First-principles data

| formula | symmetry | theory | average distance d_avg from Ce to the 12 nearest atoms [Å] |
|---|---|---|---|
| LaCePt2In6 | Amm2 | PBEsol | 3.416 |